1. gallium phosphide, Mg(Ga)–Vac(P) center, minimum-energy configuration at every charge state: DFT-r2SCAN (remark: not checked against measurements) lowest principal elastic dipole moment at charge -2 and E_F = E_v (positive sign: defect expands the lattice) -14.5 eV, intermediate principal value of the elastic dipole tensor (positive = expansive) for charge state -2, Fermi level at the VBM -11.5 eV, elastic dipole tensor, max. principal value (q = -2, E_F at VBM, > 0 for expansion) 1.7 eV
2. amorphous In-Ga-Zn oxide (In:Ga:Zn = 1:1:2), O atom (bonded to 1 Ga and 3 Zn; 2.56 Å from the defect) at an O vacancy holding two H (charge 0; as two H on metals; the missing O was bonded to 2 In and 2 Zn; nearest metals Zn at 1.8 Å, In at 2.2 Å, In at 2.4 Å, Zn at 2.6 Å and Ga at 3.3 Å): DFT-r2SCAN (remark: not checked against measurements; a learned potential made the glass; with the core hole its sign may differ) initial-state O 1s core-level binding energy shift relative to the O average in the defect-free film 0.80 eV, ΔE_B(O 1s, initial state) with respect to the same site in the defect-free cell 0.35 eV
3. Hf0.5Zr0.5O2 (orthorhombic, (100) orientation) on SiO2 (amorphous), O vacancy (charge 0; 3.0 Å into the orthorhombic Hf0.5Zr0.5O2 from the interface; nearest its centre are Hf at 2.1 Å, Zr at 2.1 Å and Zr at 2.3 Å) in a stack: PBEsol on HSE06 geometries (remark: atoms' shifts narrowly missed their lab check; one small model of the interface; the alloy is an ordered stand-in) change in initial-state Hf 4f binding energy caused by the defect at one atom 2.1 Å from its centre -0.11 eV, change in initial-state Zr 3d binding energy caused by the defect at one atom 2.1 Å from its centre -0.05 eV, change in initial-state Zr 3d binding energy caused by the defect at one atom 2.3 Å from its centre -0.26 eV, change in initial-state Hf 4f binding energy caused by the defect at one atom 2.5 Å from its centre -0.24 eV, defect-induced initial-state O 1s binding-energy shift for one atom 2.5 Å from the defect center (lower-valued of 2 site types at that distance) 0.07 eV, change in O 1s binding energy on introducing the defect (initial-state model, single atom, higher in value of 2 kinds of site 2.5 Å from the defect centre) 0.16 eV
4. clean TiN(100), ordered monolayer of the thiol C6H5F9S (R-SH → RS* + ½ H2, R = 1H,1H,2H,2H-perfluorohexyl), coverage 2.8 molecules nm⁻², 1 per surface cell: optB88-vdW on rev-vdW-DF2 geometries (remark: this kind of calculation missed its lab check; such changes were mostly too negative; noisy by about 0.05 eV) work function difference (coated minus uncoated) 1.45 eV
5. a free-standing (-111) film of 6 cation layers cut from monoclinic (P21/c) ZrO2, with 2 H2O taken up on each face, doped with 1 Ti for Zr per 44 Å² cell, dopants in the outermost cation layer: r²SCAN+rVV10 (remark: not checked against measurements; sensitive to the arrangement of H) E_vac offset change vs. undoped film (dopant-side face − far face) -0.25 eV
6. bare ruthenium (0001) substrate, band of the C-C stretch of CH bonded to two C and Ru (mixed with the bend of CH bonded to two C and Ru; the higher in wavenumber of 2 such; one mode per cell) at the reacting site before the step C5H5* + H* → CpH (earlier: CpH dissociates at a bond to H), computational cell 1.0 nm² in area: rev-vdW-DF2 (remark: not checked against measurements) infrared intensity I_⊥ (per cell, field perpendicular to the surface plane) 0.0 km/mol
7. amorphous Ga-Zn oxide (Ga:Zn = 2:1), O atom (bonded to 3 Ga and 1 Zn; 3.21 Å from the defect) at an O vacancy (charge 0; the missing O was bonded to 2 Ga and 1 Zn; nearest metals Zn at 1.3 Å, Ga at 1.6 Å, Ga at 2.8 Å, Ga at 3.2 Å and Ga at 3.5 Å): LAK on r²SCAN geometries (remark: such values missed their lab check; a learned potential made the glass; includes a lasting rearrangement of the glass) NQCC C_Q for ¹⁷O 2.42 MHz
8. WSe2(1L)/Ga2Se3(1L) stack (polar Ga2Se3, α-In2Se3 prototype), commensurate 2×2/√3×√3 heterobilayer, twist angle 30°, strain applied to the polar layer, whose dipole points at WSe2 on its 4-fold coordinated face: r²SCAN+rVV10 (remark: not checked against measurements) ΔV (vacuum above minus vacuum below) 1.220 V
9. Ge(100)-(2×1), with one OH and one H on each dimer, and every OH on the same side of the row, surface Ge atom (bonded to 3 Ge, and to N of the adsorbate; 1.6 Å below the adsorbate-free surface's top heavy atom) beside reacted Hf(NMe2)4 (turned into C8H26HfN4O (with H2O from the slab, on Ge and O)), coverage 0.78 per nm²: r²SCAN ΔSCF on r²SCAN+rVV10 geometries (remark: its lab check passed, but had no case like this; a 3p hole stands in for the 3d one; other products may be lower) Ge 3d5/2 binding energy (referenced to the vacuum level of the adsorbate-free surface, calibrated to one measured line) 34.27 eV, Ge 3d5/2 binding energy shift relative to the substrate peak 0.43 eV, Ge 3d5/2 core-level shift excluding final-state screening, relative to the same line of the substrate 0.28 eV, final-state component of the Ge 3d5/2 CLS (referenced to the substrate line) 0.15 eV
10. monoclinic hafnium oxide, S(O)–Zr(Hf) center, charge +1, spin 1/2, on the O site with 3 Hf at a mean 2.08 Å, about C1 symmetry, nucleus: S with 2 O at 2.35 to 2.58 Å, 3 Hf at 2.43 to 2.78 Å and 1 Zr at 2.89 Å, part of the defect and with the most spin: DD-PBE0 on HSE06 geometries (remark: this charge is never the stable one) quadrupole coupling constant (QCC) eQV_zz/h for sulfur-33 -32.2 MHz, local spin population from Voronoi analysis 0.540 electrons
11. MoSi2 (I4/mmm), added Mg atom, having taken the site of one Si, which it pushed off: DFT-r2SCAN Mg site moment, m(Mg) 0 μ_B, relaxation volume 23.5 Å^3, closest Mg-Si contact 2.60 angstrom, closest Mg-Mo contact 2.67 angstrom
12. SiH4 adsorbed on CsCl-type RuSi(110), Ru/Si termination, Si precoverage 14.4 nm⁻², slab area 0.97 × 10⁻¹⁴ cm² per cell: r²SCAN+rVV10//rev-vdW-DF2 (remark: the same calculation in rev-vdW-DF2 missed its lab check on clean surfaces; an adsorbed state may be short-lived; it may split as it lands; it binds differently on the clean surface) adsorption energy penalty vs. the clean surface (positive = weaker binding) 1.57 eV
13. aqueous oxidation of the Si-H bond of Si-H at a corner of a ten-atom cage cut from silicon and capped with H, as on a (111) face (a cluster model of silicon) by H2O2 with HF, +3 explicit H2O, [preassociated etchant] = 1 M, one-step oxidation: B3LYP-D4/C-PCM (remark: this method missed its lab check) Gibbs free energy increase at 25 °C between the two points that define the ωB97M-V barrier 138.3 kJ/mol
14. O vacancy near the interface of SiO2 on relaxed Si0.75Ge0.25(001), molecular O2 reference state, Fermi level at E_v of Si0.75Ge0.25, site bonded to 2 Si lying 3.1 Å into amorphous SiO2 from interface 1: DFT-HSE06 (remark: one site in one model; not checked against measurements) formation energy (q = +1) 7.99 eV, formation energy (q = 0) 5.58 eV
15. zinc-blende AlAs (F-43m), La migration by the vacancy mechanism, path: the lowest for long-range travel, on Al's site, paired with a vacancy of Al, charge -3: DFT-r2SCAN (remark: not checked against measurements) lowest principal component of the activation elastic dipole tensor, transition state minus the orientation average of the ground state (positive if the crystal expands) -12.3 eV, second-largest eigenvalue of the migration dipole tensor P_sad − ⟨P_gs⟩, ground state averaged over its orientations, positive sign for dilation 1.5 eV, largest eigenvalue of ΔP_ij = P_ij(saddle) − ⟨P_ij(ground state)⟩ averaged over orientations (positive for lattice expansion) 3.0 eV
16. gallium nitride, Cd(Ga)–Be(i) center, defect charge +1, near-Cs geometry, strictly C1: HSE06 at r²SCAN's lattice shortest Be–N bond length at the defect 1.605 angstrom
17. amorphous indium gallium oxide with an atomic In:Ga ratio of 2:1, O atom (bonded to 2 In and 1 Ga; 2.70 Å from the defect) at an O vacancy (charge 0; the missing O was bonded to 3 In; nearest metals In at 1.7 Å, In at 2.0 Å, In at 2.2 Å, In at 3.2 Å and In at 3.3 Å): HSE06 on r²SCAN geometries (remark: such values missed their lab check; a learned potential made the glass) NQCC C_Q for ¹⁷O 5.81 MHz
18. Pt2Al3 (P-3m1), free-standing 0.52 nm thick (0001) film, 5 atomic layers, both faces Al-terminated and cut 0.97 Å above the next Pt layer: DFT-r2SCAN relaxed interlayer spacing d_1,2 (layers numbered from the top) 0.750 angstrom, relaxed interlayer spacing d_2,3 (layers numbered from the top) 0.941 angstrom, relaxed interlayer spacing d_3,4 (layers numbered from the top) 0.941 angstrom
19. rhombohedral perovskite lanthanum aluminate, N(O)–Si(Al) center, minimum-energy configuration at every charge state: DD-r²SCAN (remark: rough, as the host's stress is far from linear; not checked against measurements) Ω_rel at q = 0 -2.8 Å^3, biaxial strain coefficient of the formation energy, (001) plane, tensile strain positive, charge state q = 0 72 meV/%, strain sensitivity of the defect formation energy under [100] uniaxial tensile stress, signed minimum over orientations (q = 0) -2 meV/%, strain sensitivity of the defect formation energy under [100] uniaxial tensile stress, signed maximum over orientations (q = 0) 53 meV/%
20. aluminum nitride, Cr(Al) center, μ_tot(q = -1) = 4 μB, μ_tot(q = -2) = 5 μB: DD-r²SCAN (remark: such values missed their lab check) relaxation energy in charge state -1, from the equilibrium geometry of charge state -2 0.79 eV, S (q = -1, from the q = -2 geometry) 14, ħΩ (charge -1, -1/-2 configuration coordinate) 46 meV, relaxation energy in charge state -2, from the equilibrium geometry of charge state -1 0.74 eV, S (q = -2, from the q = -1 geometry) 14, ħΩ (charge -2, -1/-2 configuration coordinate) 43 meV
21. Al on Si's site with added H near the interface of SiO2 on Si(001), 3.6 Å into the Si from interface 1: DFT-r2SCAN (remark: one site in one model; not checked against measurements) ΔE_pass (molecular H2 reference, E_F at Si midgap, negative if exothermic) 0.25 eV
22. gold (Fm-3m, no. 225), Te substituting for Au at the (111) coherent twin boundary: r²SCAN (VASP) relaxation volume far from the fault 9.5 Å^3
23. amorphous indium gallium oxide with an atomic In:Ga ratio of 1:2, O atom (bonded to 2 In and 2 Ga; 3.89 Å from the defect) at interstitial H (charge -1; as H on metal; nearest metals In at 1.9 Å, In at 2.0 Å, Ga at 3.2 Å, Ga at 3.2 Å and In at 3.5 Å): DFT-r2SCAN (remark: not checked against measurements; a learned potential made the glass; usually not the lowest form at this charge; includes a lasting rearrangement of the glass; without the cell's charged background, about 0.2 eV higher per unit of positive charge; with the core hole its sign may differ) initial-state O 1s core-level binding energy shift relative to the O average in the defect-free film 0.31 eV, ΔE_B(O 1s, initial state) with respect to the same site in the defect-free cell -0.03 eV
24. a free-standing (110) film of 6 cation layers cut from tetragonal (P42/nmc) ZrO2, indexed on a 3.6 × 3.6 × 5.2 Å cell, with 1 HCl taken up on each face per 26 Å² cell: r²SCAN+rVV10 (remark: not checked against measurements; it may have no barrier to the lower form; only metastable) longitudinal surface stress along the 5.08 Å edge of the surface cell (negative if compressive) -3.46 N/m, surface stress f_⊥ (perpendicular to the 5.08 Å cell edge, positive for tension) -2.24 N/m, magnitude of the surface stress f_xy (x along the 5.08 Å cell edge) 0.02 N/m
25. Langmuir–Hinshelwood step cyclo[C(CHCH3)CH(O)CHCHCH](a) + O(a) → cyclo[C(CHCH2)CH(O)CHCHCH](a) + OH(a) over Rh(100): r²SCAN+rVV10//rev-vdW-DF2 (remark: not checked against measurements) energy change of the surface reaction, each species adsorbed on its own -0.41 eV
26. C-type Y2O3, Mn on Y's site, on the Y site with 6 O neighbours at a mean 2.28 Å, net spin 4 μB at charge 0 and 5 μB at charge -1: HISS (remark: such values missed their lab check) relaxation energy in charge state 0, from the equilibrium geometry of charge state -1 1.82 eV, S (q = 0, from the q = -1 geometry) 39, ħΩ (charge 0, 0/-1 configuration coordinate) 44 meV, relaxation energy in charge state -1, from the equilibrium geometry of charge state 0 2.03 eV, S (q = -1, from the q = 0 geometry) 55, ħΩ (charge -1, 0/-1 configuration coordinate) 34 meV
27. added Bi atom in a-W39Si23N38, relaxed from the largest voids, site-averaged: DFT-r2SCAN (remark: a learned potential made the glass) Bader effective charge of Bi at its stable site, positive for electron loss 0.74 e, Bi Bader volume at the local minimum 21.3 Å^3, μ(Bi) at the equilibrium site 0 μ_B, first-neighbour distance of the Bi atom at its local energy minimum 2.42 angstrom
28. Si3≡Si• dangling bond near the HfO2/Si(001) interface, 0.6 Å into the Si from interface 1, the upper (001) face of Si against HfO2, total charge 0, reaction: Si-H → bare Si + H on a nearby anion: HISS (remark: one path at one site in one model; the same calculation in HSE06 missed its lab check) barrier for the forward reaction 1.13 eV, E_a,rev 0.09 eV, ΔE = E_final − E_initial 1.04 eV
29. clean NiAl(110), ordered monolayer of the thiol C11H24S (R-SH → RS* + ½ H2, R = undecyl), coverage 4.33 molecules nm⁻², 1 per surface cell: rev-vdW-DF2 (remark: not checked against measurements) average reaction energy per adsorbate (uncoated surface and gas as reference, negative = favourable) -2.00 eV, areal reaction energy ΔE/A (uncoated surface and gas as reference, ΔE < 0 favorable) -8.7 eV/nm², work function of the bare surface 4.95 eV
30. CH2CHNH2(a) → CHCHNH2(a) + H(a) on CoSi2(110)-Co/Si: harmonic transition-state theory on rev-vdW-DF2 (remark: this method missed its lab check on barriers) log10(k_f/s⁻¹) at 200 °C 4.4, log10(k_f/s⁻¹) at 300 °C 5.8, log10(k_f/s⁻¹) at 400 °C 6.9, log10 of the backward rate constant in site⁻¹ s⁻¹ at 300 °C and unit coverages 5.9, log10 of the reactive sticking probability at 300 °C -0.2
31. the gas-phase ion-pair formation e⁻ + NiH(iPr-amd) → Ni(iPr-amd)⁺ + H⁻ + e⁻, iPr-amd: N,N'-diisopropylacetamidinato: PBE0-D3(BJ)//ωB97X-D3(BJ) (remark: not checked against measurements) thermochemical threshold E_th(0 K) 8.10 eV
32. cleavage of the In–As bond by aqueous OH⁻ in the In(OH)2(H2O)-AsH2 cluster model of InAs, 4 additional explicit water molecules, 1 M etchant, hydrolysis: PBE0-D3(BJ)/SMD//B3LYP-D4 (remark: this method missed its lab check; the metal has fewer neighbors than in many solids, so may react far more easily than its film; the metal may hold too few waters; ωB97M-V's barriers on metals are below measured ones) Gibbs energy of activation at 25 °C taken as the largest increase from the reactants or any preceding minimum 114.2 kJ/mol, common logarithm of the transition-state theory (TST) rate per bond per second in 1 molar etchant at 25 °C -7.2